Calculated properties

r2SCAN ΔSCF on r2SCAN+rVV10 geometries predicts that an Al atom (bonded to H and 2 C) of intact adsorbed AlHMe2 on bare Ir(111) (coverage 0.98 per nm²) (remark: not checked against measurements; at best metastable, as a reacted form is lower) has an initial-state part of the Al 2p3/2 shift (relative to Al bonded to H and 2 C in gaseous AlHMe2, after adding the adsorbate-free surface's work function) of 1.41 eV.